First-principles data

Compound; Theory; Remark; Bond dissociation enthalpy at 298 K [kJ/mol]
gas-phase reaction Y(iPrCp)3 → Y(iPrCp)2 + iPrCp; ωB97M(2)//PBE0-D3(BJ); not checked against measurements; 404.5